1. 3-atom Co nucleus on Co(0001) (homoepitaxy), lowest-energy structure found, unreacted with the surface: r2SCAN+rVV10 (remark: this method missed its lab check) binding energy per atom against isolated adatoms (positive if bound) 0.21 eV, energy to detach one atom as an isolated adatom 0.50 eV, binding energy per atom against free atoms (positive if bound) 4.16 eV
2. a-In–Ga–Zn–O with cation ratio In:Ga:Zn = 3:2:1, Zn atom (bonded to 4 O; 3.99 Å from the defect) at interstitial H (charge -1; as a hydroxyl; nearest metals Ga at 2.4 Å, In at 2.8 Å, In at 2.9 Å, In at 3.1 Å and Ga at 3.1 Å): LAK on r2SCAN geometries (remark: such values missed their lab check; a learned potential made the glass; metals trap two of the electrons, and in HSE06 such forms are almost never as stable as charge +1; includes a lasting rearrangement of the glass) quadrupole coupling C_Q of ⁶⁷Zn 25.9 MHz
3. one extra H2O molecule (intact or dissociated into two OH groups) in a-InGaZnO4 (cooling rate 270 K/ps), at a site beside a void where it rests at charge 0 as two hydroxyls, with O bonded to Ga at 1.99 Å, Zn at 2.02 Å, Zn at 2.03 Å, and O bonded to Ga at 2.03 Å, In at 2.26 Å, In at 2.46 Å, Fermi level at the conduction band minimum, against water vapour: r2SCAN meta-GGA (remark: a learned potential made the glass; not checked against measurements, and a related check on crystals missed; without dispersion; one site in one model) formation energy (charge 0) -1.68 eV
4. gas-phase reaction Sb(iPr)3 → Sb(iPr)2 + iPr: CCSD(T)//PBE0-D3(BJ) bond dissociation enthalpy at 298 K 224.6 kJ/mol
5. gas-phase dissociation GaHMeCl⁻ → GaHCl + CH3⁻: ωB97M-V//ωB97X-D3(BJ) (remark: not checked against measurements) dissociation energy at 0 K 3.67 eV
6. gas-phase EI fragmentation pathway CrOF3 + e⁻ → CrF3 + O⁺ + 2e⁻: r2SCAN-D4//ωB97X-D3(BJ) (remark: not checked against measurements) thermochemical threshold energy at 0 K 18.33 eV
7. non-crystalline SiO2 with 4.1 surface OH groups per square nanometer, reaction O-[C4H12NSi]* + TiCl4 → O-TiCl3* + [C4H12NSi]Cl at a full inhibitor layer of bis(dimethylamino)dimethylsilane (bound by SiMe2(NMe2)2 + H* → SiC4H12N* + C2H7N; 2.1 per nm²), less one molecule per cell,, cell footprint 1.45 nm²: r2SCAN+rVV10 (remark: not checked against measurements; one patch of a glass that a learned potential made; the reference layer relaxed to a lower form; the slab has a lower form) transition-state energy (relative to the separated reactants) 1.27 eV, activation barrier (from the adsorbed state) 1.82 eV, reaction energy (from the separated reactants to the adsorbed products) 0.09 eV, reaction energy (from the separated reactants to the separated products) 0.44 eV
8. the reaction Mo(CH3NCH2)(N(CH3)2)3* → Mo(N(CH3)2)3* + CH3NCH2* on Mo(321): rev-vdW-DF2 Mo-N distance in the transition state (breaking bond) 2.71 Å, magnitude of the transition state's imaginary frequency (rigid slab) 152 cm-1, net Bader charge on the adsorbate in the transition state -1.35 e, zero-point correction to the forward barrier -0.13 eV
9. Y-doped polar orthorhombic ZrO2 (Pca2₁) with Y on 18.8% of cation sites and charge-compensating vacancies on 4.69% of O sites, σ = 0, single SQS configuration, Zr26Y6O61: r2SCAN+rVV10 (remark: the polar phase is strongly distorted; a more distorted form of the stress-free polar phase is lower) volume per cation site 34.69 Å³, mean polar displacement of the anions from their fluorite sites 0.178 Å
10. CuAu-ordered GaAlAs2 [P-4m2], Ti on Al's site, an ordered alloy: DD-RSH-CAM (remark: less sure for a partly filled d or f shell; this method missed its lab check) transition level above valence band (+1/0) 0.35 eV, transition level below conduction band (+1/0) 1.69 eV, transition level above valence band (0/-1) 1.42 eV, transition level below conduction band (0/-1) 0.61 eV
11. copper–cadmium neutral-atom pair in isolation, Φ = V/V_C, with V_C the bare-nucleus Coulomb repulsion, lowest electronic state found: scalar-relativistic r2SCAN (remark: not checked against measurements) screening function (0.3 Å apart) 0.130, screening function (0.35 Å apart) 0.102, screening function (0.4 Å apart) 0.0813, screening function (0.45 Å apart) 0.0659, screening function (0.5 Å apart) 0.0527, screening function (0.6 Å apart) 0.0332
12. otherwise hydrogen-covered 4H-SiC(11-20), reaction SiCl2(g) → SiCl2* (addition to dangling bonds; one Si atom bonds to the bare site) at a bare Si atom, neighbouring C atom carrying H, lateral cell area 1.07 nm²: ωB97M-V//r2SCAN+rVV10 with a CCSD(T) cluster correction (remark: not checked against measurements) reaction energy (from the separated reactants to the product) -1.76 eV